DFT results

zincblende GeSi, Au_Si center, an ordered alloy, charge +1, spin 1, about C1 symmetry, nucleus: Ge with 3 Si at 2.38 to 2.41 Å and 1 Au at 2.49 Å, 2.49 Å from the atom with the most spin by r²SCAN on HSE06 geometries (remark: the ground state is unsure; the isotropic part lacks core polarization) => isotropic component of the germanium-73 hyperfine tensor -14.2 MHz, b(⁷³Ge) (hyperfine tensor with A∥ = a + 2b) -5.71 MHz
diamond-cubic germanium, H_i center, at the measured lattice, charge 0, spin 1/2, about D3d symmetry, nucleus: Ge with 4 Ge at 2.45 Å, 9.24 Å from the atom with the most spin, mean of 6 alike by DD-PBE0 on HSE06 geometries (remark: this charge is never the stable one; probably depends on the cell's size; the isotropic part lacks core polarization) => isotropic component of the germanium-73 hyperfine tensor -6.35 MHz, b(⁷³Ge) (hyperfine tensor with A∥ = a + 2b) -0.03 MHz